Simulation summary

reidite (ZrSiO4) (I41/a)
functional: r²SCAN
heat of formation: -3.36 eV atom⁻¹
measured: ZrSiO4 (phase not stated): formation enthalpy = -2023.8 kJ/mol (298 K)

orthorhombic InGa₂SbAs₂ (Imm2, #44)
functional: PET-OMAD-S (machine-learned potential)
heat of formation: -0.19 eV atom⁻¹

trigonal SrMg₅P₄ (P3̄m1, #164)
functional: GGA-PBEsol
heat of formation: -0.81 eV atom⁻¹

Sr2O5I (C2)
functional: r²SCAN
heat of formation: -1.82 eV atom⁻¹

triclinic ordered Al₀.₅Ga₁.₅Te₃ (P1, #1)
functional: GGA-PBEsol
heat of formation: -0.29 eV atom⁻¹

triclinic NaAgCdSiS₂Se₂ (P1, #1)
functional: r2SCAN+D3(BJ)
heat of formation: -0.75 eV atom⁻¹

orthorhombic Li₂PbS₃ (Imm2, #44)
functional: LAK
remark: doubtful: it includes the strain energy of another functional's geometry
heat of formation: -0.91 eV atom⁻¹

monoclinic K₂AuCuSe₂ (C2/m, #12)
functional: GGA-PBEsol
heat of formation: -0.66 eV atom⁻¹

rhombohedral LaPtCuGa (R3m, #160)
functional: HSE
heat of formation: -0.79 eV atom⁻¹

orthorhombic Ba₂Ga₂O₅ (Imma, #74)
functional: vdW-DF2
remark: doubtful: it includes the strain energy of another functional's geometry
heat of formation: -2.41 eV atom⁻¹

triclinic K₃RbSnGeAs₄ (P1, #1)
functional: HSE
heat of formation: -0.47 eV atom⁻¹

Heusler ZrPd₂Al (Fm3̄m, #225)
functional: r²SCAN
heat of formation: -0.84 eV atom⁻¹

tetragonal MgSc₂SnN₄ (I4̄2m, #121)
functional: r²SCAN
heat of formation: -1.15 eV atom⁻¹

tetragonal LiBa₂SbO (P4/mmm, #123)
functional: r²SCAN
heat of formation: -1.74 eV atom⁻¹

Al2ZrN2 (R-3m)
functional: r2SCAN+rVV10
remark: doubtful: it includes the strain energy of another functional's geometry
heat of formation: -1.22 eV atom⁻¹

HgTlInSnI4 (Cm)
functional: GGA-PBEsol
heat of formation: -0.57 eV atom⁻¹

tetragonal Cr₈Al₃C (P422, #89)
functional: AM05
remark: doubtful: it includes the strain energy of another functional's geometry
heat of formation: 0.32 eV atom⁻¹

orthorhombic W₂IrAg (Pmmm, #47)
functional: rev-vdW-DF2
heat of formation: 0.23 eV atom⁻¹

tetragonal Hf₂Co₄AgAu (I4/mmm, #139)
functional: RPA@PBEsol
remark: doubtful: it includes the strain energy of another functional's geometry
heat of formation: -0.13 eV atom⁻¹

HfPt4S10 (C2/m)
functional: r2SCAN+rVV10+SOC
remark: doubtful: it includes the strain energy of another functional's geometry
heat of formation: -0.76 eV atom⁻¹

monoclinic W₂MoS₆ (Cm, #8)
functional: rVV10
heat of formation: -0.92 eV atom⁻¹

orthorhombic VIr (Cmcm, #63)
functional: PET-OMat-S (machine-learned potential)
heat of formation: -0.52 eV atom⁻¹

Ga2SiO5 (Cmcm)
functional: r²SCAN
heat of formation: -2.31 eV atom⁻¹

rhombohedral Ga₇P₃As₄ (R3m, #160)
functional: PBEsol+D3
remark: doubtful: it includes the strain energy of another functional's geometry
heat of formation: -0.35 eV atom⁻¹

rhombohedral ordered Zn₀.₇₅Cd₀.₂₅ (R3̄m, #166)
functional: PET-OMat-S (machine-learned potential)
heat of formation: 0.06 eV atom⁻¹

tetragonal Ba₂CuO₂F₂ (I4/mmm, #139)
functional: SevenNet-l3i5 (machine-learned potential)
heat of formation: -2.59 eV atom⁻¹

rhombohedral CsRb₂TlCl₆ (R3, #146)
functional: SG4
heat of formation: -1.44 eV atom⁻¹

tetragonal SrLa₂Te₂F₄ (I4/mmm, #139)
functional: HSE
heat of formation: -3.31 eV atom⁻¹

trigonal K₂NaRhH₆ (P3̄m1, #164)
functional: r²SCAN
heat of formation: -0.41 eV atom⁻¹

trigonal NbW₂AlN₄ (P3m1, #156)
functional: r2SCAN+SOC
heat of formation: -0.62 eV atom⁻¹

LaO (I-43m)
functional: GGA-PBEsol
heat of formation: -2.80 eV atom⁻¹

cubic ordered Cd₀.₇₅Zn₀.₂₅O (P4̄3m, #215)
functional: MACE-MPA-0 (machine-learned potential)
heat of formation: -1.23 eV atom⁻¹